Calculated properties

DFT (PBEsol) gives phosphorus replacing arsenic (PAs) in tetragonal Y2ScAs2 [P4/mbm] (1 in 12) an electronic density of states near the Fermi level (within about 0.4 eV) of 0.741 states/eV per atom.